Simulation summary

| compound | space group | functional | E_f [eV per atom] |
|---|---|---|---|
| InWN3 | R3c, rhombohedral | DFT (r2SCAN) | -0.18 |